DFT results

With transition-state theory on r²SCAN+rVV10, we obtain for tetrakis(dimethylamido)hafnium adsorbed on a full inhibitor layer of octylphosphonic acid (bound by OctPO3H2 → PC8H18O3* + ½ H2; 5.4 per nm²) on clean W(110) (1.48 nm² surface unit cell, gas-phase pressure of 10 Pa) (remark: not checked against measurements; with estimated vibrations) a log10 of the fractional coverage of physisorbed or chemisorbed intact molecules in equilibrium with the gas at 250 °C, not counting reactions of -10.3.
With transition-state theory on r²SCAN+rVV10, we obtain for H2 adsorbed on amorphous HfO₂ with 6.7 OH groups per square nanometer and the Mo(CO)₅ adsorbate left when Mo(CO)₆ reacts and CO leaves (1.19 nm² surface unit cell, gas-phase pressure of 10 Pa) (remark: not checked against measurements; one patch of a glass that a learned potential made) a log10 of the fractional coverage of physisorbed or chemisorbed intact molecules in equilibrium with the gas at 250 °C, not counting reactions of -8.0.
Calculations on dicarbonyl(cyclopentadienyl)cobalt adsorbed on a full inhibitor layer of butanethiol (bound by BuSH → C4H9S* + ½ H2; 6.1 per nm²) on bare Cu(111) (1.48 nm² cell, gas at 10 Pa) with transition-state theory on optB88-vdW//r²SCAN+rVV10 (remark: not checked against measurements; with estimated vibrations) yield a log10 of the fractional coverage of physisorbed or chemisorbed intact molecules in equilibrium with the gas at 250 °C, not counting reactions of -9.0.
With transition-state theory on optB88-vdW//r²SCAN+rVV10, we obtain for Mo(CO)6 adsorbed on a full inhibitor layer of HCOOH (bound by HCOOH → CHO2* + ½ H2; 5.6 per nm²), less one molecule per cell, on pristine TiN(100) (1.78 nm² surface unit cell, gas-phase pressure of 10 Pa) (remark: not checked against measurements; its electronic state is in doubt; with estimated vibrations) a log10 of the fractional coverage of physisorbed or chemisorbed intact molecules in equilibrium with the gas at 250 °C, not counting reactions of -5.3.
With transition-state theory on rev-vdW-DF2//r²SCAN+rVV10, we obtain for tetrakis(dimethylamido)hafnium adsorbed on a full inhibitor layer of (dimethylamino)dimethyl(octyl)silane (bound by SiMe2(nOct)(NMe2) + H* → SiC10H23* + C2H7N; 2.8 per nm²), less one molecule per cell, on amorphous SiO₂ surface with an OH density of 4.1 nm⁻² (1.45 nm² surface unit cell, gas-phase pressure of 10 Pa) (remark: not checked against measurements; a better pose may have been missed; one patch of a glass that a learned potential made; the reference layer relaxed to a lower form; the slab has a lower form; with estimated vibrations) a log10 of the fractional coverage of physisorbed or chemisorbed intact molecules in equilibrium with the gas at 250 °C, not counting reactions of -8.8.
With transition-state theory on optB88-vdW//r²SCAN+rVV10, we obtain for TiI4 adsorbed on a full inhibitor layer of butanethiol (bound by BuSH → C4H9S* + ½ H2; 5.7 per nm²), less one molecule per cell, on clean Ru(0001) (1.57 nm² surface unit cell, gas-phase pressure of 10 Pa) (remark: not checked against measurements; the adsorbed precursor is ionized, so this holds only at about one per cell; with estimated vibrations) a log10 of the fractional coverage of physisorbed or chemisorbed intact molecules in equilibrium with the gas at 400 °C, not counting reactions of -5.9.